Computed values

formula, case, functional, remark, energy change on moving the solute from a substitutional site in bulk Ir to the segregation site [eV]
Mn at the Σ5 (001) twist GB in fcc Ir, "on the most open Ir site of the GB, 1 solute/0.74 nm²", r²SCAN, this method missed its lab check, -0.19